alpha-strontium carbodiimide (space group Pnma, no. 62), (100) face by r2SCAN -> specific surface energy 0.44 J/m²
PaOs3B (space group Pm-3m, no. 221), (111) face by r2SCAN -> specific surface energy 2.54 J/m²
Ba3Sc4O9 (space group R-3) by r2SCAN -> compression modulus 132 GPa
BaCaMgWN4 (space group P2_1/c, no. 14) by r2SCAN -> volumetric mass density 5.75 g/cm³, E_compound − E_competing phases 65 meV/atom, crystal binding energy relative to isolated atoms 5.23 eV per atom